PBEsol ΔSCF on r2SCAN+rVV10 geometries predicts that a surface N atom (bonded to 2 Si, and to Al of the adsorbate; 0.2 Å below the adsorbate-free surface's top heavy atom; N-Si 1.68 to 1.70 Å, N-adsorbate Al 1.98 Å) beside the adsorbed product of the step AlMe2(OiPr) → AlMe(OiPr)* + Me* on adsorbate-free β-Si₃N₄(0001) (surface coverage 0.67 nm⁻²) (remark: its lab check passed, but had no case like this; the surface is metastable, as it has a lower form; the product may have lower forms) has a N 1s core ionization energy (relative to the vacuum level of the surface with no adsorbate, calibrated using one experimental peak) of 402.13 eV and a ΔBE(N 1s) vs. the substrate peak of -0.68 eV.
r2SCAN ΔSCF on r2SCAN+rVV10 geometries predicts that an N atom (bonded to H, N and C) of intact adsorbed benzotriazole on fluorinated monoclinic HfO2(-111), with 18.3 F per nm² (coverage 0.76 per nm²) (remark: its lab check passed, but had no case like this; the surface is metastable, as it has a lower form; a bond of the surface opens) has a N 1s core ionization energy (relative to the vacuum level of the surface with no adsorbate, calibrated using one experimental peak) of 408.49 eV.
RPBE ΔSCF on r2SCAN+rVV10 geometries gives an N atom (in C12H35HfN4; bonded to H, 2 C and Hf; donating an H bond to O; one of 3 alike) of reacted Hf(NEtMe)4 (turned into C12H35HfN4 (with H3 from the slab, on O)) on TiN(111), with a full layer of O in the places of the next N, and H on one O in three (coverage 0.62 per nm²) (remark: its lab check passed, but had no case like this; an idealized termination; other products may be lower; the hole is probably overscreened in this small cell) a N 1s BE (vs. E_F, one-point calibration to experiment) of 400.86 eV and a ΔBE(N 1s) vs. the substrate peak of 3.64 eV.